Computed values

* clean (10-10) facet of Ru, bis(ethylcyclopentadienyl)ruthenium adsorbed on a full inhibitor layer of (dimethylamino)trimethylsilane (bound by SiMe3(NMe2) → SiC5H14N* + ½ H2; 2.2 per nm²), simulation cell cross-section 0.92 nm²: transition-state theory on optB88-vdW//r2SCAN+rVV10 (remark: not checked against measurements; its electronic state is in doubt; r2SCAN+rVV10's magnetism here may be an artefact; with estimated vibrations) activation energy for molecular desorption from the Arrhenius equation at 250 °C 1.23 eV, log10 of the rate coefficient for molecular desorption in s⁻¹ at 150 °C 3.6, log10 of the rate coefficient for molecular desorption in s⁻¹ at 250 °C 6.4, log10 of the rate coefficient for molecular desorption in s⁻¹ at 350 °C 8.3
* uncovered cubic TaN(100) in a distorted form, reaction HfCp(OMe)3 → C8H13HfO3* + H* (by C-H scission, with the H going to the surface's N; HfCp(OMe)3 = (cyclopentadienyl)trimethoxohafnium), simulation cell cross-section 1.54 nm²: r2SCAN+rVV10 (remark: the ideal slab's distortion is peculiar to this cell) q_Bader of the reacting Ta atom at the transition state 1.74 e, q_Bader of the reacting N atom at the transition state -1.74 e, q_Bader of the reacting C atom at the transition state -0.57 e, q_Bader of the reacting H atom at the transition state 0.35 e
* bare TiN(100), dicarbonyl(methylcyclopentadienyl)(nitrosyl)molybdenum adsorbed on a full inhibitor layer of bis(dimethylamino)dimethylsilane (bound by SiMe2(NMe2)2 → SiC4H12N* + C2H6N*; 1.1 per nm²), 1.78 nm² cell: transition-state theory on r2SCAN+rVV10 (remark: not checked against measurements; it binds more strongly between the inhibitors; with estimated vibrations) log10 of the rate coefficient for molecular desorption in s⁻¹ at 150 °C 2.4
* clean (111) facet of Cu, (cyclopentadienyl)trimethoxohafnium adsorbed on a full inhibitor layer of aniline (bound by aniline → C6H6N* + ½ H2; 5.4 per nm²), less one molecule per cell,, simulation cell cross-section 1.48 nm²: transition-state theory on r2SCAN+rVV10 (remark: not checked against measurements; with estimated vibrations) log10 of the rate coefficient for molecular desorption in s⁻¹ at 150 °C 12.2
* amorphous HfO2 with 6.7 OH/nm², HfCl4 adsorbed on a full inhibitor layer of 1,2,4-triazole (bound by triazole + OH* → C2H2N3* + H2O; 4.2 per nm²), simulation cell cross-section 1.19 nm²: transition-state theory on r2SCAN+rVV10 (remark: not checked against measurements; one patch of a glass that a learned potential made; with estimated vibrations) activation energy for molecular desorption from the Arrhenius equation at 250 °C 1.38 eV, log10(ν_des / s⁻¹) for desorption of the intact molecule at 250 °C 18.2, log10 of the rate coefficient for molecular desorption in s⁻¹ at 150 °C 1.7, log10 of the rate coefficient for molecular desorption in s⁻¹ at 250 °C 4.9, log10 of the rate coefficient for molecular desorption in s⁻¹ at 350 °C 7.0
* amorphous SiO2 with 4.1 OH/nm², reaction O-H* + Ru(acac)2(CO)2 → O-Ru(acac)(CO)2* + Hacac (Ru(acac)2(CO)2 = bis(acetylacetonato)dicarbonylruthenium) at a full inhibitor layer of bis(dimethylamino)dimethylsilane (bound by SiMe2(NMe2)2 + H* → SiC4H12N* + C2H7N; 2.1 per nm²), 1.45 nm² supercell, gas pressure 10 Pa: transition-state theory on ωB97M-V//r2SCAN+rVV10 (remark: not checked against measurements; from a constrained structure, not a true saddle; one patch of a glass that a learned potential made; the slab has a lower form; the top may be a constrained point on the way into the layer; with estimated vibrations) log10(r_net / s⁻¹) per site at 150 °C, competing reactions neglected -15.0, log10(r_net / s⁻¹) per site at 250 °C, competing reactions neglected -12.1, log10(r_net / s⁻¹) per site at 350 °C, competing reactions neglected -10.6
* a-Si3N4 with an areal density of 4.3 per nm² for NH2 and 4.3 per nm² for NH, reaction N-H* + Mn(EtCp)2 → N-Mn(EtCp)* + EtCpH (Mn(EtCp)2 = bis(ethylcyclopentadienyl)manganese), simulation cell cross-section 1.16 nm²: HSE06-D3(BJ)//r2SCAN+rVV10 (remark: r2SCAN+rVV10 missed its lab check on barriers; crowded by its periodic images; includes a change of spin, on which the methods differ by about 1 eV; its edge-sharing tetrahedra may be unusually reactive; one patch of a glass that a learned potential made; the slab has a lower form) activation energy E_a referenced to the adsorbed state 0.16 eV
* clean (110) facet of W, reaction C4H7O* + H2O → C4H8O + OH* at a full inhibitor layer of butanoic acid (bound by nPrCOOH → C4H7O* + O* + ½ H2; 4.0 per nm²), 1.48 nm² supercell, gas pressure 10 Pa: transition-state theory on optB88-vdW//r2SCAN+rVV10 (remark: r2SCAN+rVV10 missed its lab check on layers' densities and losses; the loss may only thin the layer) log10(r_net / s⁻¹) per site at 150 °C, competing reactions neglected -3.6, log10(r_net / s⁻¹) per site at 250 °C, competing reactions neglected -1.8, log10(r_net / s⁻¹) per site at 350 °C, competing reactions neglected -0.7, log10(r_net / s⁻¹) per site at 450 °C, competing reactions neglected -0.1
* (0001)-oriented 4H-SiC whose topmost Si atoms each carry one OH, reaction O-H* + Ru(dmbd)(CO)3 → O-Ru(CO)3(dmbd·H)* (Ru(dmbd)(CO)3 = tricarbonyl(2,3-dimethylbutadiene)ruthenium), 0.98 nm² supercell, gas pressure 10 Pa: transition-state theory on HSE06-D3(BJ)//r2SCAN+rVV10 (remark: r2SCAN+rVV10 missed its lab check on sticking probabilities; on the hexagonally stacked one of this polytype's two terraces; with estimated vibrations) log10 of the rate constant from the adsorbed state in s⁻¹ at 250 °C -9.3
* native oxide of Co metal (wurtzite CoO(0001) model, 5.7 bridging OH groups per nm²), MoO2Cl2 adsorbed on a full inhibitor layer of 3-hexyne (bound by hexyne + H* → C6H11*; 2.8 per nm²), simulation cell cross-section 1.40 nm²: optB88-vdW//r2SCAN+rVV10 (remark: not checked against measurements; this method nearly closes the oxide's gap) non-dissociative adsorption energy (negative if bound) -0.65 eV
* hydroxylated w-ZnO(0001) with 5.6 bridging OH nm⁻², reaction [C6H5N]H* + Ru(EtCp)2 → [C6H5N]Ru(EtCp)* + EtCpH (Ru(EtCp)2 = bis(ethylcyclopentadienyl)ruthenium) at a full inhibitor layer of aniline (bound by aniline + OH* → C6H6N* + H2O; 4.9 per nm²), less one molecule per cell,, 1.44 nm² supercell, gas pressure 10 Pa: transition-state theory on optB88-vdW//r2SCAN+rVV10 (remark: not checked against measurements; from a constrained structure, not a true saddle; the final products' energy is unknown; the polar slab has an unscreened field; with estimated vibrations) log10(r_net / s⁻¹) per site at 150 °C, competing reactions neglected -65.0, log10(r_net / s⁻¹) per site at 250 °C, competing reactions neglected -52.7, log10(r_net / s⁻¹) per site at 350 °C, competing reactions neglected -44.4
* amorphous Al2O3 with 7.2 OH/nm², reaction O-H* + GaCl3 → O-GaCl2* + HCl, 1.11 nm² supercell, gas pressure 10 Pa: transition-state theory on r2SCAN+rVV10 (remark: this method missed its lab check on sticking probabilities; includes a surface proton's move; one patch of a glass that a learned potential made; other bonds change too; the saddle covers only part of the step; the slab has a lower form) log10(r_net / s⁻¹) per site at 150 °C, competing reactions neglected -2.5, log10(r_net / s⁻¹) per site at 250 °C, competing reactions neglected 0.3, log10(r_net / s⁻¹) per site at 350 °C, competing reactions neglected 2.2, log10(r_net / s⁻¹) per site at 450 °C, competing reactions neglected 3.5